Simulation summary

formula & space group & system & functional & remark & result & measured \\
\hline
orthorhombic LaRe$_2$SiC & Cmcm, No. 63 & - & PW91 & - & density of states N(E) averaged over approximately E$_F$ ± 0.4 eV 0.544 states/eV per atom & - \\
rutile GeO$_2$ & - & point defect F$_{O}$, substitution level 1/16 & DFT-PBE & doubtful: it includes the strain energy of another functional's geometry & substitution energy 0.39 eV & - \\
orthorhombic Ta$_2$NbN$_3$ & Pmc2$_1$, No. 26 & neutral point defect Nb$_{Ta}$ (3-fold site), 24-site supercell & optB88-vdW & - & density of states N(E) averaged over approximately E$_F$ ± 0.4 eV 0.127 states/eV per atom & - \\
hexagonal WS$_2$ & P6$_3$/mmc, No. 194 & nanosheet, 2 layers thick & PBE+D3(BJ) & - & cleaving energy 0.57 J/m² & - \\
GaN & - & (10$\bar{1}$0) slab, film thickness 11.2 Å & RPBE+D3 & - & ionization energy 5.49 eV & GaN (P63mc): ionisation energy = 7.5 eV (p-type; sum of electron affinity and band gap) \\
orthorhombic Sr$_2$PdO$_3$ & Immm, No. 71 & (010) slab, film thickness 7.9 Å & hybrid DFT (HSE06) & - & ionization energy 4.19 eV & - \\
tetragonal Mn$_2$PdNi & P4/mmm, No. 123 & (110) slab, film thickness 4.1 Å & DFT-PBEsol & - & workfunction 4.53 eV & - \\
rhombohedral HfTiH$_4$ & R$\bar{3}$m, No. 166 & - & DFT-PBE & - & density of states N(E) averaged over approximately E$_F$ ± 0.2 eV 0.384 states/eV per atom; elastic stiffness coefficient c$_{11}$ 176.9 GPa; elastic stiffness coefficient c$_{12}$ 143.4 GPa; elastic stiffness coefficient c$_{13}$ 108.3 GPa; elastic stiffness coefficient c$_{33}$ 210.6 GPa; elastic stiffness coefficient c$_{44}$ -1.27 GPa & - \\
trigonal CuAlTe$_2$ & P3m1, No. 156 & - & HSE06+D3(BJ) & - & calculated energy gap between occupied and unoccupied states 0.192 eV & - \\
In2GaN3 & Cmc21 & - & PET-OMAD-S (machine-learned potential) & - & average volume per atom 14.0 Å^3/atom & - \\
rhombohedral Hf$_3$S$_5$Se & R3, No. 146 & nanosheet, 1-layer-thick film & DFT (LDA) & - & electron band mass 0.40 m_0 & - \\
rhombohedral InTe & R3m, No. 160 & nanosheet, 1-layer-thick film & r2SCAN+D3(BJ) & - & ionization energy 5.68 eV & - \\